| Compound | Space group | Functional | Remark | Total energy with respect to the R-3 structure [meV/atom] |
|---|---|---|---|---|
| Ba2LuBiO6 | C2/m | PBEsol+D3(BJ) | - | -0.32 |
| mercury molybdenum fluoride HgMoF6 | P63/mmc, hexagonal | DFT (PBEsol) | doubtful: it includes the strain energy of another functional's geometry | 0.49 |